Calculated properties

[MACE-MPA-0 (machine-learned potential)] CoGeIrV (space group P4mm, no. 99) (remark: doubtful: the cell is unstable against strain in DFT): C11 = 128.6 GPa, C12 = 208.9 GPa, C13 = 161.2 GPa, C33 = 322.4 GPa, C44 = 74.28 GPa
[SOGGA] Cu2Sb4Sr3Zn2 (space group P-3m1, no. 164): C11 = 115.0 GPa, C12 = 37.80 GPa, C13 = 29.67 GPa, C33 = 68.43 GPa, C44 = -9.28 GPa
[DFT-r2SCAN] disodium selenide (Na2Se) (space group Pn-3m, no. 224): C11 = 12.02 GPa, C12 = 15.33 GPa, C44 = 3.26 GPa
[HSE12s] CoNiPtTa (space group F-43m, no. 216) (remark: doubtful: the cell is unstable against strain in DFT): C11 = 61.70 GPa, C12 = 231.8 GPa, C44 = 127.2 GPa
[PET-OMat-S (machine-learned potential)] AgIr (space group Pm-3m, no. 221) (remark: doubtful: the cell is unstable against strain in DFT): C11 = 132.7 GPa, C12 = 188.8 GPa, C44 = 114.2 GPa
[SOGGA] Ag3LaSb2 (space group P-3m1, no. 164): C11 = 157.6 GPa, C12 = 64.65 GPa, C13 = 49.62 GPa, C33 = 106.1 GPa, C44 = 12.01 GPa
[PET-OMAD-S (machine-learned potential)] Al3Hg2 (space group P-3m1, no. 164): C11 = 62.22 GPa, C12 = 70.01 GPa, C13 = 52.71 GPa, C33 = 81.88 GPa, C44 = 1.38 GPa
[MACE-MPA-0 (machine-learned potential)] Ge4Ni3TlY2 (space group P-4m2, no. 115): C11 = 132.8 GPa, C12 = 57.46 GPa, C13 = 79.16 GPa, C33 = 165.9 GPa, C44 = -58.31 GPa
[rVV10] silicon tetrahydride (SiH4) (space group I-43m, no. 217): C11 = 5.65 GPa, C12 = 5.38 GPa, C44 = 6.46 GPa
[SevenNet-0 (machine-learned potential)] Ba3Ge2O6Sr (space group P-3m1, no. 164): C11 = 75.29 GPa, C12 = 70.66 GPa, C13 = 31.72 GPa, C33 = 82.20 GPa, C44 = 9.40 GPa
[PET-OMAD-S (machine-learned potential)] Bi2CaZn2 (space group P-3m1, no. 164) (remark: doubtful: the cell is unstable against strain in DFT): C11 = 67.70 GPa, C12 = 30.77 GPa, C13 = 28.22 GPa, C33 = 60.70 GPa, C44 = -11.85 GPa
[rVV10] Co4FeMn (space group P6/mmm, no. 191) (remark: doubtful: the cell is unstable against strain in DFT): C11 = 262.4 GPa, C12 = 103.6 GPa, C13 = 101.8 GPa, C33 = 322.7 GPa, C44 = -1.97 GPa
[DFT-r2SCAN] HfN2SiV4 (space group P-6m2, no. 187) (remark: doubtful: the cell is unstable against strain in DFT): C11 = 310.5 GPa, C12 = 127.7 GPa, C13 = 143.1 GPa, C33 = 350.7 GPa, C44 = -32.33 GPa
[DFT-r2SCAN] Au7Pb (space group Fm-3m, no. 225): C11 = 136.3 GPa, C12 = 118.8 GPa
[DFT-HSE06] CoFe7 (space group Fm-3m, no. 225) (remark: doubtful: the cell is unstable against strain in DFT): C11 = -105.0 GPa, C12 = 294.2 GPa, C44 = -296.2 GPa
[MACE-MPA-0 (machine-learned potential)] Co2NbSi (space group Fm-3m, no. 225): C11 = 247.5 GPa, C12 = 267.5 GPa, C44 = 21.25 GPa
[PET-OMAD-S (machine-learned potential)] AuBr2Cs (space group P4/nmm, no. 129): C11 = 23.24 GPa, C12 = 24.56 GPa, C13 = 10.17 GPa, C33 = 33.01 GPa, C44 = 3.31 GPa
[PET-MAD-S 1.6 (machine-learned potential)] As4BeGe2Sn (space group I-42m, no. 121): C11 = 79.67 GPa, C12 = 48.51 GPa, C13 = 40.79 GPa, C33 = 42.44 GPa, C44 = 13.12 GPa
[PET-OMat-S (machine-learned potential)] Al3As2In3N4 (space group P3m1, no. 156): C11 = 139.4 GPa, C12 = 76.10 GPa, C13 = 44.47 GPa, C33 = 96.34 GPa, C44 = -17.01 GPa
[HSEsol] NiIn4 (space group Im-3m): C11 = 139.0 GPa, C12 = 38.75 GPa, C44 = 12.00 GPa
[SevenNet-l3i5 (machine-learned potential)] indium mononitride (InN) (space group P-6m2, no. 187) (remark: doubtful: the cell is unstable against strain in DFT): C11 = 284.9 GPa, C12 = 105.8 GPa, C13 = 62.44 GPa, C33 = 454.7 GPa, C44 = -13.78 GPa
[DFT-PBEsol] Al2CZn (space group R-3m, no. 166) (remark: doubtful: the cell is unstable against strain in DFT): C11 = 220.6 GPa, C12 = 34.62 GPa, C13 = 17.32 GPa, C33 = 286.8 GPa, C44 = -14.81 GPa
[DFT-r2SCAN] Al8Co (space group I4/mmm, no. 139) (remark: doubtful: the cell is unstable against strain in DFT): C11 = 111.3 GPa, C12 = 129.5 GPa, C13 = 81.62 GPa, C33 = 173.4 GPa, C44 = 31.32 GPa
[DFT-r2SCAN] MgWO4 (space group I41/a) (remark: doubtful: the cell is unstable against strain in DFT): C11 = 161.8 GPa, C12 = 113.8 GPa, C13 = 81.74 GPa, C33 = 122.2 GPa, C44 = 5.85 GPa